First-principles data

ZrPd4Zn5 (space group P4/mmm) | GGA-PBEsol | near-Fermi-level density of states (DOS, window half-width ≈ 0.4 eV) 0.430 states/eV per atom
cubic CaPtSi (space group P213), Ga_Si center, 1 out of 16 | HSE06 | near-Fermi-level density of states (DOS, window half-width ≈ 0.4 eV) 0.222 states/eV per atom
rhombohedral TaRe3S4Te4 (space group R3m) | HSE06 | near-Fermi-level density of states (DOS, window half-width ≈ 0.4 eV) 0.278 states/eV per atom
orthorhombic TaWSe4 (space group Pmma), neutral W_Se center (next to 2 Ta and 1 W), cell size N_atoms = 24 | rVV10 | near-Fermi-level density of states (DOS, window half-width ≈ 0.4 eV) 0.361 states/eV per atom
tetragonal PdNi4AlP (space group P4/mmm), Co_Pd center, 1 out of 4 | r2SCAN+SOC (remark: doubtful: the average over energy may be far from the value at the Fermi level itself, and can even change the other way) | near-Fermi-level density of states (DOS, window half-width ≈ 0.4 eV) 0.416 states/eV per atom
Au7In3 (space group P-3c1), Hg substituting for Au (next to 7 Au and 3 In), 1 in 42 | revTPSS | near-Fermi-level density of states (DOS, window half-width ≈ 0.4 eV) 0.249 states/eV per atom
In2TeSe (space group R-3m), P substituting for Se, 25% P | OFR2 (remark: doubtful: the k-mesh, or the interpolation on it, may be too coarse) | near-Fermi-level density of states (DOS, window half-width ≈ 0.4 eV) 0.358 states/eV per atom
orthorhombic FePt6Ni5 (space group Cmmm) | GGA-PBEsol | near-Fermi-level density of states (DOS, window half-width ≈ 0.4 eV) 1.274 states/eV per atom | spin polarization ratio near the Fermi energy -28.17 % | largest on-site spin moment 3.054 Bohr magnetons
monoclinic Ba6Ag5Ga (space group C2/m) | rev-vdW-DF2 | near-Fermi-level density of states (DOS, window half-width ≈ 0.4 eV) 0.760 states/eV per atom
monoclinic Ni7Al3 (space group C2/m) | HSE12s | near-Fermi-level density of states (DOS, window half-width ≈ 0.4 eV) 0.412 states/eV per atom
monoclinic Li5CaZn5Sn (space group Cm) | rVV10 | near-Fermi-level density of states (DOS, window half-width ≈ 0.4 eV) 0.362 states/eV per atom
triclinic ZrMo3S7Cl (space group P1), pair in the close arrangement | rVV10 | near-Fermi-level density of states (DOS, window half-width ≈ 0.4 eV) 0.202 states/eV per atom | pair interaction energy (negative = attractive) 0.379 eV
Mg3Zr (space group P4/mmm) | rSCAN | near-Fermi-level density of states (DOS, window half-width ≈ 0.4 eV) 0.582 states/eV per atom
tetragonal Sr2Au (space group I4/mcm), Zn_Au center, 1 out of 8 | BEEF-vdW | near-Fermi-level density of states (DOS, window half-width ≈ 0.4 eV) 0.822 states/eV per atom
orthorhombic Mg2Hf2SbAs (space group Cmcm) | HSE06 | near-Fermi-level density of states (DOS, window half-width ≈ 0.4 eV) 0.362 states/eV per atom | energy of mixing ΔE_mix (reference states: MgHfSb and MgHfAs, both in space group I4/mmm) 19.52 meV per atom
monoclinic VMo4Ge3 (space group C2/c), neutral Mo_V center, cell size N_atoms = 32 | r2SCAN+SOC | near-Fermi-level density of states (DOS, window half-width ≈ 0.4 eV) 0.578 states/eV per atom
orthorhombic Y7Pd2Se2 (space group Imm2) | MVS | near-Fermi-level density of states (DOS, window half-width ≈ 0.4 eV) 0.779 states/eV per atom
monoclinic Y8C4Bi (space group C2/m), neutral V_C center (site 1 of 2), cell size N_atoms = 26 | OFR2 | near-Fermi-level density of states (DOS, window half-width ≈ 0.4 eV) 0.824 states/eV per atom
Y8Ni (space group P-62m), neutral Ni interstitial, 27-atom cell | GGA-PBEsol | near-Fermi-level density of states (DOS, window half-width ≈ 0.4 eV) 1.174 states/eV per atom
Ti2GaN (space group P63/mmc), Ta substituting for Ti, 1 in 16 | r²SCAN | near-Fermi-level density of states (DOS, window half-width ≈ 0.4 eV) 0.410 states/eV per atom
rhombohedral Sc4Ir2Pt (space group R-3m) | mTASK | near-Fermi-level density of states (DOS, window half-width ≈ 0.4 eV) 0.456 states/eV per atom
tetragonal Ta5Sb4 (space group I4/m) | GGA-PBEsol | near-Fermi-level density of states (DOS, window half-width ≈ 0.4 eV) 0.382 states/eV per atom
cubic SrPt4In (space group F-43m), Tl_In center, 1 out of 4 | vdW-DF3-opt2 | near-Fermi-level density of states (DOS, window half-width ≈ 0.4 eV) 0.393 states/eV per atom
V3GaC2 (space group P63/mmc), neutral Ga vacancy, 48-atom cell | HSEsol | near-Fermi-level density of states (DOS, window half-width ≈ 0.4 eV) 0.396 states/eV per atom